Simulation summary

Within DFT-r2SCAN, an In atom (neighbours O at 2.11, 2.12, 2.15, 2.16 and 2.21 Å; nearest metal Ga at 3.00 Å; 5.48 Å from the defect) at an O vacancy holding one H (charge 0; as H on metal; the missing O was bonded to 2 In and 1 Zn; nearest metals In at 1.6 Å, Zn at 2.4 Å, In at 2.4 Å, Ga at 3.0 Å and In at 3.7 Å) in low-density non-crystalline InGaZnO4 (mass density 4.75 g/cm³) (remark: a learned potential made the glass; it may ionize in a larger cell; this form is never the stable one in HSE06) is found to have an atomic s spin population ρ_s in the PAW sphere of 0.006 electrons, a p spin population ρ_p inside the atom's PAW sphere of 0.003 electrons and an atomic d spin population ρ_d within the PAW radius of 0.001 electrons.